Computed values

crystal  space group  case  theory  remark  substitution energy E_sub [eV]
ordered In₀.₃₇₅Ga₀.₆₂₅Sb  P-4m2  Cd-for-In substitution (site 2 of 2), 1/6 substitution  MACE-MPA-0 (machine-learned potential)  -  0.2
Ca2Al2O5  Ima2  Ge substituting for Al (4-fold site), 1 in 8  PET-OMat-S (machine-learned potential)  -  5.0
zirconium palladium arsenide ZrPdAs  P6₃/mmc  Y-for-Zr substitution (site 1 of 2), 1/16 substitution  r²SCAN  -  -1.2
ordered NbWS₃.₅Te₀.₅  P3m1  Sb-for-W substitution (site 2 of 2), 1/6 substitution  HSE06+D3(BJ)  doubtful: the cells may differ in a second way, such as a distortion that only some of them made, so their differences needn't come from the stated change  4.9
Ca-Pd-Ga compound CaPd₂Ga₃  P6/mmm  Y-for-Ca substitution, 1/6 substitution  GGA-PBEsol  -  -0.6
magnesium carbide MgC₂  P4₂/mnm  Ti-for-Mg substitution, 1/16 substitution  r²SCAN  -  0.1
HfV6Ge6  P6/mmm  W substituting for V, 1 in 18  rMS-RPBEl  doubtful: it includes the strain energy of another functional's geometry  1.0
molybdenum gallium carbide Mo₂Ga₂C  P6₃/mmc  Ni-for-Ga substitution, 1/16 substitution  GGA-PBEsol  -  1.5
BaLaNi2As2  P-3m1  Sn substituting for As, 1 in 8  r²SCAN+rVV10  -  1.8
orthorhombic PdSe₂  -  Hf-for-Pd substitution, 1/8 substitution  r²SCAN  doubtful  -1.6
Sr2Pt3Zn4In  C222  Ni substituting for Zn (site 1 of 3), 1 in 12  HSE  -  1.3
ordered Cd₀.₅Zn₀.₅O  P2  Ga-for-Cd substitution (site 2 of 2), 1/6 substitution  GGA-PBEsol  -  -1.6
scandium copper silicide Sc₃Cu₄Si₄  C2/m  Pb-for-Si substitution (3-fold site), 1/12 substitution  HSE  -  1.6
Ti-Ag-Cu compound Ti₃AgCu₄  Pmm2  In-for-Ag substitution, 1/4 substitution  r²SCAN  -  -0.3
zirconium nickel silicide ZrNi₂Si₂  I4/mmm  Al-for-Ni substitution, 1/10 substitution  vdW-DF2  doubtful: it includes the strain energy of another functional's geometry  0.7
rhombohedral LaAlO3  R-3c  Hf substituting for Al, 1 in 8  GGA-PBEsol  -  1.8
strontium bismuth oxide Sr₂Bi₂O₇  Imma  Y-for-Sr substitution (site 1 of 2), 1/8 substitution  PET-OMat-S (machine-learned potential)  -  -2.8
isoferroplatinum (FePt₃)  -  Ge-for-Pt substitution, 1/24 substitution  r²SCAN  not the ground state  0.1
cubic Nb₃Sn  -  Ca-for-Nb substitution, 1/24 substitution  GAM  doubtful: it includes the strain energy of another functional's geometry  2.5
Ti2MoAl5  P4/mmm  Hf substituting for Ti (site 2 of 2), 1 in 8  GGA-PBEsol  -  0.2
V₂AlC MAX phase  P6₃/mmc  Zr-for-vanadium substitution, 1/16 substitution  r²SCAN  -  0.6
HfZr3Bi4  Pmmn  Sc substituting for Hf, 1 in 4  HSE  -  -0.7
BaInP  Pnma  Sb substituting for P, 1 in 8  GGA-PBEsol  -  0.4
Ni-Cu-Sn compound NiCuSn₄  P4/mmm  Cd-for-Sn substitution, 1/16 substitution  PET-OMat-S (machine-learned potential)  -  -0.1
Zr-Fe-Ga compound Zr₆FeGa₂  P-62m  Ge-for-Ga substitution, 1/6 substitution  HSE  -  -0.7
HfTa₃C₂As₂  P3m1  Sn-for-As substitution (next to 3 Hf and 3 Ta), 1/8 substitution  TM  doubtful: the cell isn't fully relaxed  1.8
ordered PtSSe₀.₂₅Te₀.₇₅  Cm  P-for-S substitution (site 1 of 3), 1/12 substitution  r²SCAN  doubtful: it includes the strain energy of another functional's geometry  0.2
BaIn₂S₂Se₂  Cccm  N-for-S substitution, 1/8 substitution  r²SCAN  -  3.9
Li₂TiTeO₆  R3  Ta-for-Ti substitution, 1/4 substitution  PET-MAD-S 1.6+D3(BJ) (machine-learned potential)  -  -0.3
calcium tin nitride CaSnN₂  I-42d  C-for-N substitution, 1/16 substitution  r²SCAN  -  3.2
YPtCuGa2  P4/nmm  Pd substituting for Pt, 1 in 6  PET-OMAD-S (machine-learned potential)  doubtful: it relaxed to a cell whose proportions differ from the given one's by over 8%  0.4
Zr6PtPd  Pm-3  Na substituting for Zr, 1 in 24  PET-MAD-S 1.6 (machine-learned potential)  -  1.8